Simulation summary

r2SCAN predicts that an O atom (bonded to 1 In, 1 Ga and 1 Zn; 2.81 Å from the defect) at an O vacancy holding two H (charge 0; as two H on metals; the missing O was bonded to 1 In, 1 Ga and 1 Zn; nearest metals Ga at 1.7 Å, Zn at 1.8 Å, In at 2.7 Å, Zn at 2.8 Å and In at 3.5 Å) in amorphous InGaZnO4 of low density (5.24 g/cm³) (remark: not checked against measurements; a learned potential made the glass; with the core hole its sign may differ) has an O 1s XPS binding energy shift (initial-state approximation) referenced to the mean of all O sites in the defect-free film of -0.21 eV and a defect-induced initial-state shift in the O 1s binding energy of the same atom of -0.05 eV.